Computed values

A rubidium substitutional on potassium in K₂HfTaO₆ in No. 225 (1 of 8 replaced) was studied in DFT-LDA, where its electronic density of states near the Fermi level (within about 0.4 eV) equals 0.484 states/eV per atom.